Calculations on the reaction Si-O + H2 → Si-H + H-O of one molecule with one Si-O bond in amorphous phase of Al₂SiO₅ (one site chosen for a low-lying TS, bond length 1.57 Å, attacked Si neighbors: 4 O, leaving O neighbors: 1 Si + 1 Al, Si–O–Al angle: 147°) with r²SCAN+rVV10 (remark: a learned potential made the glass; other bonds change too; the highest of 2 saddles; rough, as the saddle's unstable mode wasn't resolved; the attacked bond doesn't fully break) yield a zero-point energy correction to the transition-state energy relative to the free gas and the empty glass of 0.15 eV.
With rev-vdW-DF2, we obtain for SiH₃CH₃ on Ni/Si-terminated NiSi(111) with 2.6 preadsorbed Si atoms per nm² (surface cell area 1.16 nm²) a length of the C–H bond in the adsorbed state of 1.10 Å, a length of the C–Si bond in the adsorbed state of 1.88 Å and a longest Si-H bond length in the adsorbate of 1.50 Å.
Calculations on a surface Ti atom (bonded to 7 Si, and to N and Ti of the adsorbate; 0.2 Å above the adsorbate-free surface's top heavy atom) beside reacted Ti(NEtMe)4 (split into C9H24N3Ti (on Si and Ti) and C3H8N (on Ti)) on clean C54 TiSi₂(001) surface (coverage = 0.64/nm2) with r²SCAN ΔSCF on r²SCAN+rVV10 geometries (remark: its lab check passed, but had no case like this; the thin slab distorts; the surface is metastable, as it has a lower form; other products may be lower) yield a Ti 2p3/2 binding energy shift relative to the substrate peak of 0.86 eV, an initial-state Ti 2p3/2 chemical shift referenced to the substrate signal of 1.07 eV and a relaxation contribution to the Ti 2p3/2 chemical shift with respect to the substrate peak of -0.21 eV.
Calculations on the reaction CH3OH* → CH3* + OH* on Ru(0001) precovered with 5.9 CO per nm² (1.02 nm² cell) with r²SCAN+rVV10//rev-vdW-DF2 (remark: the same calculation in rev-vdW-DF2 missed its lab check on clean surfaces' barriers) yield a barrier height from the adsorbed reactant to the transition state of 1.94 eV, a reverse activation energy relative to the separately adsorbed products of 2.84 eV, a transition-state energy referenced to the vapour-phase reactant of 0.72 eV and a TS energy shift, covered minus clean surface, gas-referenced of -0.19 eV.
Calculations on a Si atom (in ClH2Si; bonded to 2 H and Cl, and to O of the surface) of reacted SiH2Cl2 (split into ClH2Si (on Cu and O) and Cl (on Cu)) on clean Cu₂O(111) (coverage = 0.81/nm2) with HSE06 ΔSCF on r²SCAN+rVV10 geometries (remark: its lab check passed, but had no case like this; another termination may be more stable; the surface is metastable, as it has a lower form; includes a rearrangement of the slab; other products may be lower; less sure, as electrons probably drifted into a level that the hole pulls down) yield a Si 2p3/2 core-level binding energy (CLBE, from the surface's pre-adsorption vacuum level, aligned to one measured peak) of 107.55 eV.
Calculations on Nb(CH₃)₃Cl₂* → Nb(CH₃)₂Cl₂* + CH₃* on Si-terminated NbSi₂(101̄2) with 13.7 preadsorbed Si atoms/nm² (surface cell area 1.53 nm²) with rev-vdW-DF2 (remark: this method missed its lab check on clean surfaces' barriers; an adsorbed state may be short-lived; a ligand has nearly left the adsorbed molecule; the layer has a lower arrangement that the search missed; the barrier may be too high, as the path starts above the reactants' lowest state) yield a barrier height from the adsorbed reactant to the transition state of 0.67 eV.
With LAK on r²SCAN geometries, we obtain for an In atom (bonded to 6 O; 3.42 Å from the defect) at interstitial H (charge -1; as a hydroxyl; nearest metals In at 2.5 Å, Ga at 2.6 Å, In at 2.6 Å, In at 2.7 Å and In at 3.3 Å) in amorphous In-Ga mixed oxide with a molar In-to-Ga ratio of 2:1 (remark: such values missed their lab check, which had only other elements; a learned potential made the glass; metals trap two of the electrons, and in HSE06 such forms are almost never as stable as charge +1) a ¹¹⁵In quadrupolar coupling constant C_Q of -147 MHz.
Calculations on a free-standing 1.32 nm thick (110) film of Os2Al3 (I4/mmm) (6 atomic layers) with PBEsol on rescaled r²SCAN geometries (remark: not checked against measurements) yield an energy per atom relative to the bulk crystal at 0 K of 0.308 eV/atom and a (E − E_bulk)/A at 0 K (A the nominal surface area) of 2.38 J/m².
Calculations on a C atom (bonded to 3 H and C; one of 2 alike) of intact adsorbed acetone on non-crystalline Si₂N₂O with 1.7 NH₂, 3.4 OH and 3.4 NH terminations per nm² (coverage = 0.85/nm2) with r²SCAN on r²SCAN+rVV10 geometries (remark: one small patch, and a learned potential made the glass; the surface is metastable, as it has a lower form) yield an atoms-in-molecules (AIM) charge on C in the ground state of -0.02 e, a q_Bader(C) with the core hole (hole charge included) of -1.11 e, an extra electrons in the adsorbate's Bader volumes with the core hole relative to the ground state (overestimate of charge transfer) of 0.19 and an initial-state ΔBE(C 1s) range across like atoms (max − min) of 0.27 eV.
With LC-ωPBE-D3(BJ)/SMD//B3LYP-D4, we obtain for the aqueous cleavage of the Sn-O bond of Sn(OH)3-OGa(OH)2(H2O) (a cluster model of an oxide of In, Ga, Zn or Sn, such as IGZO or ITO) by HF with H3O⁺ (3 additional explicit water molecules, 1 M preassociated etchant, incoming ligand binds to the metal first) (remark: this method missed its lab check; the metal has fewer neighbors than in many solids, so may react far more easily than its film; the metal may hold too few waters; ωB97M-V's barriers on metals are below measured ones; forms with a further bridge, which can be much lower, were left out) a log10 of the pseudo-first-order Eyring rate constant per bond in s⁻¹ at 25 °C and 1 mol/L preassociated etchant of 2.5.
Calculations on gaseous AsH2(NiPr2) (name: (diisopropylamino)arsine) with binary-encounter-Bethe (BEB) theory on G0W0 levels//ωB97X-D3(BJ) (remark: not checked against measurements) yield a kiz (Maxwellian, Te = 2 eV) of 7.5e-16 m³/s, a kiz (Maxwellian, Te = 3 eV) of 5.6e-15 m³/s, a kiz (Maxwellian, Te = 5 eV) of 3.5e-14 m³/s and a kiz (Maxwellian, Te = 10 eV) of 1.8e-13 m³/s.
With CCSD(T)//ωB97X-D3(BJ), we obtain for the gas-phase dissociative ionization e⁻ + La(OH)(OEt)2 → La(OEt)2⁺ + OH + 2 e⁻ (remark: not checked against measurements) a thermochemical threshold Eth(0 K) of 9.88 eV.
Calculations on the reaction Ge-Se + HF → Ge-F + H-Se of one molecule with one Ge-Se bond in amorphous phase of GeSe (single representative bond, d(Ge–Se) = 2.4 Å, ∠Ge–Se–Ge = 96°, attacked Ge bonded to 2 Se + 2 Ge, leaving Se to 2 Ge) with r²SCAN on r²SCAN+rVV10 geometries (remark: the same calculation in r2SCAN+rVV10 missed its lab check on reaction energies; a learned potential made the glass; the attacked bond doesn't fully break) yield a ΔrE relative to the infinitely separated molecule and glass, negative if exoergic of 0.75 eV.
With r²SCAN on HSE06 geometries, we obtain for C on O's site next to Ga on Al's site in α-Al2O3 (R-3c) (charge -1, spin 1/2, about C1 symmetry, nucleus: O with 4 Al at 1.86 to 1.96 Å, 2.7 Å from the atom with the most spin, mean of 2 alike) a ¹⁷O quadrupolar coupling constant CQ of 2.23 MHz and a spin density integrated over the atom's Voronoi cell of 0.042 electrons.
Calculations on a Pb atom occupying an Al lattice site in cubic aluminum phosphide with DD-RSH-CAM (remark: a lower state may be missing; a further charge may be stable; this method missed its lab check) yield a most positive stable charge state of 1 e.
Calculations on a Si dangling bond (backed by three Si, a centre of the Pb family) near the interface of SiO₂ layer on Si(001) (0.9 Å into the Si from interface 1, total charge 0, reaction: Si-F + H2O → Si-OH + HF) with r²SCAN + transition-state theory with a kT/h prefactor (remark: one path at one site in one model; the products have a lower arrangement; not checked against measurements) yield a decadic logarithm of the ZPVE-corrected rate constant of the reverse reaction in s⁻¹ at 125 °C of 3.5 and a decadic logarithm of the ZPVE-corrected rate constant of the reverse reaction in s⁻¹ at 400 °C of 7.6.
With r²SCAN+rVV10, we obtain for the band of the bend of OH bonded to Hf and Si (the lower in wavenumber of 2 such; one mode per cell) at the reacting site before the step Hf-O-H* + AlMe3 → Hf-O-AlMe2* + CH4 (earlier: HfCl4 binds at O-H and loses Cl as HCl, then H2O replaces the grafted group's Cl with OH, releasing HCl (three times)) on α-cristobalite SiO2(101) with 4.9 single silanols per nm² (1.6 nm² cell) (remark: such values missed their lab check in r2SCAN+rVV10; less sure, as it couples to atoms that were held) a harmonic vibrational frequency of 521 cm^-1.
With RPBE//rev-vdW-DF2, we obtain for formation of cyclo[C(CH₂)CHCHCHCH]* and O* from cyclo[C(CH₂O)CHCHCHCH]* on the Rh(100) facet (remark: not checked against measurements) a reaction energy E_rxn, non-interacting separate adsorbates of -0.32 eV.
With HSE06, we obtain for a Cr atom occupying an In lattice site in InAl₃As₄ (indium aluminum arsenide) (P4̄3m) (chemically ordered alloy) (remark: less sure for a partly filled d or f shell; a charge may not be stable; this method missed its lab check) a trap level Et − Ev (1−/2−) of 1.95 eV and a trap depth Ec − Et (1−/2−) of 0.20 eV.
With r2SCAN, we obtain for an In atom (bonded to 6 O; 3.75 Å from the defect) at an O vacancy with one H 3.5 Å away (charge -1; as H on metal; the missing O was bonded to 3 In and 1 Ga; the metals nearest to the vacant site are In at 1.6 Å, In at 1.8 Å, In at 2.2 Å, Zn at 3.5 Å and Ga at 3.6 Å) in amorphous InGaZnO4 (remark: such values missed their lab check, which had only other elements; a learned potential made the glass; metals trap two of the electrons, and in HSE06 such forms are almost never as stable as charge +1; the sign means little, as η is near 1) a ¹¹⁵In quadrupolar coupling constant C_Q of 92 MHz and a quadrupole asymmetry parameter η of 0.94.
Calculations on F occupying the oxygen site in amorphous 5:1:6 In-Ga-Zn oxide (O site, d(Zn–O) = 1.90, 1.93 Å and d(In–O) = 2.09 Å in the defect-free cell) with r2SCAN (remark: a learned potential made the glass; not checked against measurements; one site in one model; includes a lasting rearrangement of the glass) yield a Fermi level, counted upwards from the conduction band minimum, at which the ion takes two electrons and parts into a neutral O vacancy and a distant ion (charge +1) of 1.00 eV.
Calculations on an O atom (bonded to 2 In, 1 Ga and 1 Zn; 3.03 Å from the defect) at an O vacancy holding one H (charge -1; as H on metal; the missing O was bonded to 1 In, 1 Ga and 1 Zn; nearest metals Ga at 1.5 Å, In at 1.8 Å, Zn at 2.1 Å, In at 3.6 Å and In at 3.6 Å) in In-Ga-Zn oxide (amorphous, 2:1:1 metal atomic ratio) with LAK on r²SCAN geometries (remark: such values missed their lab check; a learned potential made the glass; it may ionize in a larger cell; metals trap two of the electrons, and in HSE06 such forms are almost never as stable as charge +1) yield a ¹⁷O quadrupole coupling constant (C_Q) of -0.51 MHz.
Calculations on cadmium selenide (CdSe) (F4̄3m) (under (111)[112̄] shear, all other stress components relaxed) with r2SCAN yield a minimum phonon frequency over q-points commensurate with a small supercell at a shear strain of 42% (excluding acoustic modes at Γ, imaginary given as negative) of 0.58 THz.
With LC-ωPBE-D3(BJ)/SMD//B3LYP-D4, we obtain for H₃O⁺-mediated Ge–O bond hydrolysis in Ge(SiH₃)₃–OH (SiGe cluster model) in aqueous solution (3 added explicit waters, c(etchant) = 1 mol/L, along the associative path) (remark: this method missed its lab check) an activation free energy at 25 °C (largest rise from the reactants or any earlier minimum) of 36.1 kJ/mol and a log10 of the pseudo-first-order Eyring rate constant per bond in s⁻¹ at 25 °C and 1 mol/L etchant of 6.5.